Simulation summary

Compound	Space group	Functional	Result
MnCu6Zn5	Immm	r2SCAN meta-GGA	mean atoms-in-molecules (AIM) charge on Mn 0.64 e; mean atoms-in-molecules (AIM) charge on Cu -0.23 e; mean atoms-in-molecules (AIM) charge on Zn 0.15 e
V4Pt5Zn	P4/mmm	r2SCAN meta-GGA	electric field gradient (EFG) Vzz at zinc nuclei -0.77 ×10²¹ V/m²; electric field gradient asymmetry η at the zinc nucleus 0.00; absolute value of eQV_zz/h at the zinc nucleus 2.28 MHz; maximum zinc nuclear quadrupole resonance (NQR) frequency 0.685 MHz
LaHfRh2	Cmcm	r2SCAN meta-GGA	reflectivity at 450 nm 43 %; reflectivity at 550 nm 48 %; reflectivity at 633 nm 53 %; reflectivity at 650 nm 53 %
CaVSi4O10	P4/ncc	r2SCAN+U	electric field gradient (EFG) Vzz at calcium nuclei -1.37 ×10²¹ V/m²; electric field gradient asymmetry η at the calcium nucleus 0.03; absolute value of eQV_zz/h at the calcium nucleus 1.35 MHz; maximum calcium nuclear quadrupole resonance (NQR) frequency 0.289 MHz; electric field gradient (EFG) Vzz at vanadium nuclei 13.9 ×10²¹ V/m²; electric field gradient asymmetry η at the vanadium nucleus 0.75